amorphous InGaZnO4 cooled from the melt at 3 K/ps, O atom (bonded to 1 Ga and 3 Zn; 3.40 Å from the defect) at an O vacancy holding one H (charge +1; as H on metal; the missing O was bonded to 2 In and 1 Zn; nearest metals Zn at 2.1 Å, In at 2.1 Å, In at 2.1 Å, Ga at 3.0 Å and Zn at 3.5 Å); r2SCAN (remark: such values missed their lab check; a learned potential made the glass; the sign means little, as η is near 1); ¹⁷O quadrupolar coupling constant C_Q: -3.80 MHz; asymmetry ηQ of the quadrupole coupling tensor: 0.95
non-crystalline In–Ga–Zn oxide with [In]:[Ga]:[Zn] = 3:1:2, O atom (bonded to 1 In, 1 Ga and 2 Zn; 2.91 Å from the defect) at an O vacancy holding two H (charge +2; as one H on metal and a hydroxyl; the missing O was bonded to 2 In and 1 Ga; nearest metals Ga at 1.8 Å, In at 2.2 Å, In at 2.4 Å, Ga at 3.4 Å and Zn at 3.5 Å); LAK on r2SCAN geometries (remark: such values missed their lab check; a learned potential made the glass); ¹⁷O quadrupolar coupling constant C_Q: -2.82 MHz
Ga2O3 with an amorphous structure, O atom (bonded to 3 Ga; 2.41 Å from the defect) at interstitial H (charge -1; as H on metal; nearest metals Ga at 1.6 Å, Ga at 2.3 Å, Ga at 2.6 Å, Ga at 2.7 Å and Ga at 3.1 Å); HSE06 on r2SCAN geometries (remark: such values missed their lab check; a learned potential made the glass; usually not the lowest form at this charge; includes a lasting rearrangement of the glass); ¹⁷O quadrupolar coupling constant C_Q: 6.52 MHz
amorphous In-Ga-Zn oxide (In:Ga:Zn = 2:1:1), O atom (bonded to 2 In, 1 Ga and 1 Zn; to 1 In, 1 Ga and 1 Zn without the defect; 2.95 Å from the defect) at an O vacancy holding one H (charge -1; as H on metal; the missing O was bonded to 1 In, 1 Ga and 2 Zn; nearest metals In at 1.8 Å, Zn at 2.0 Å, Zn at 2.3 Å, Ga at 2.7 Å and Ga at 3.5 Å); LAK on r2SCAN geometries (remark: such values missed their lab check; a learned potential made the glass; it may ionize in a larger cell; metals trap two of the electrons, and in HSE06 such forms are almost never as stable as charge +1); ¹⁷O quadrupolar coupling constant C_Q: 2.66 MHz
amorphous In-Ga oxide (In:Ga = 1:5), O atom (bonded to 1 In and 2 Ga; 3.47 Å from the defect) at interstitial H (charge -1; as a hydroxyl; nearest metals Ga at 2.4 Å, Ga at 2.4 Å, In at 2.5 Å, In at 2.6 Å and Ga at 3.0 Å); LAK on r2SCAN geometries (remark: such values missed their lab check; a learned potential made the glass; metals trap two of the electrons, and in HSE06 such forms are almost never as stable as charge +1); ¹⁷O quadrupolar coupling constant C_Q: 5.64 MHz
non-crystalline In–Ga–Zn oxide with [In]:[Ga]:[Zn] = 1:2:1, O atom (bonded to 1 In and 2 Ga at 1.86 to 2.19 Å), defect-free, quenched sample 1; r2SCAN with semicore states (remark: such values missed their lab check; a learned potential made the glass); ¹⁷O quadrupolar coupling constant C_Q: 4.79 MHz
non-crystalline In–Ga–Zn oxide with [In]:[Ga]:[Zn] = 1:3:2, O atom (bonded to 1 Ga and 2 Zn; 3.28 Å from the defect) at interstitial H (charge -1; as H on metal; nearest metals Zn at 1.7 Å, Zn at 1.7 Å, Ga at 2.8 Å, Ga at 3.0 Å and Ga at 3.4 Å); LAK on r2SCAN geometries (remark: such values missed their lab check; a learned potential made the glass; usually not the lowest form at this charge); ¹⁷O quadrupolar coupling constant C_Q: 5.00 MHz
non-crystalline In-Zn oxide of metal composition In:Zn = 1:3, O atom (bonded to 1 In and 3 Zn; 3.02 Å from the defect) at an O vacancy holding one H (charge -1; as H on metal; the missing O was bonded to 3 In and 1 Zn; nearest metals In at 1.7 Å, Zn at 2.0 Å, Zn at 2.2 Å, Zn at 2.7 Å and Zn at 3.0 Å); LAK on r2SCAN geometries (remark: such values missed their lab check; a learned potential made the glass; it may ionize in a larger cell; metals trap two of the electrons, and in HSE06 such forms are almost never as stable as charge +1); ¹⁷O quadrupolar coupling constant C_Q: -2.21 MHz